Simulation summary

one-shot HSE06 on r²SCAN+rVV10 orbitals and geometries predicts that a free-standing (001) film of 6 cation layers cut from monoclinic (P21/c) HfO2 (2×1 cell, bare, doped with 2 La for Hf and 1 O vacancy per 53 Å² cell, dopants in the second cation layer) (remark: not checked against measurements) has a solution energy (taking up hexagonal La2O3 and giving off monoclinic HfO2) of 0.565 eV per La.

PBEsol on r²SCAN+rVV10 geometries predicts that a free-standing Hf0.5Zr0.5O2 slab (parent phase: monoclinic P21/c, orientation: (-111), cation layers: 6) (Hf and Zr in alternate planes, bare, doped with 2 La for Hf and 1 O vacancy per 44 Å² cell, dopants in the middle layers) (remark: not checked against measurements) has a solution energy (taking up hexagonal La2O3 and giving off monoclinic HfO2) of 0.893 eV per La and a magnitude of the change on doping in the vacuum-level step of 0.29 eV.